Pt2AuTe3 (space group P-3m1), Se incorporated on the Te sublattice (SeTe), 1/18 substitution / HSE12 / density of states within about 0.4 eV of the Fermi level: 0.252 states/eV per atom
Hf3Cr3As2P (space group P-6) / MGGAC / density of states within about 0.4 eV of the Fermi level: 0.772 states/eV per atom
Cu2InGaTe4 (space group I-42m), Zn incorporated on the Ga sublattice (ZnGa), 1/4 substitution / r²SCAN / lattice constant a: 6.117 Å / lattice constant c: 12.27 Å / mean distance from the doped site to its 4 nearest neighbours: 2.640 Å / change in volume per atom: -0.347 %
La3Pt2Cu4, (001) thin film, thickness ≈ 8 Å, indexed as {10-11} in the underlying hexagonal cell / GGA-PBEsol / density of states within about 0.2 eV of the Fermi level: 0.680 states/eV per atom
WRh3 (space group I4/mmm), (100) surface, 9.5 Å film / GGA-PBEsol / calculated band gap: 0.00 eV
strontium zinc oxide (SrZnO2) (space group Pnma), (100)-oriented surface, 8.7 Å slab / HSE03 (remark: doubtful: the cells may differ in a second way, such as a distortion that only some of them made, so their differences needn't come from the stated change) / electron affinity: 3.35 eV
Ta2Co (space group I4/mcm), (100) surface, 12.1 Å film / HSE / work function: 3.56 eV
TaNbMoRh (space group F-43m), neutral Rh vacancy (VRh), calculated in a cell of 32 atoms / r²SCAN / density of states within about 0.4 eV of the Fermi level: 0.795 states/eV per atom
Sc3RuPt2, (10-10) thin film, approx. thickness: 12 Å, orientation: {211} (parent cubic basis), substitution: Ir for outermost Pt / MS1 (remark: doubtful) / density of states within about 0.2 eV of the Fermi level: 0.585 states/eV per atom
Ba2HfSe4 (space group P21/m), Na incorporated on the Ba sublattice (NaBa) (site 2 of 2), with 6.25% sodium / r²SCAN / lattice constant a: 7.488 Å / lattice constant b: 7.241 Å / lattice constant c: 9.173 Å / mean distance from the doped site to its 6 nearest neighbours: 3.340 Å / change in volume per atom: -0.536 %
(110) MoPtPd surface (space group Imm2), 11.2 Å slab / r²SCAN / mean distance to the nearest neighbour: 2.652 Å / distance between the film's outermost nuclei: 9.185 Å / shortest distance between two atoms: 2.527 Å
NbVInC (space group P-3m1), Zr incorporated on the Nb sublattice (Zr_Nb), 1/8 substitution / HSE / density of states within about 0.4 eV of the Fermi level: 0.396 states/eV per atom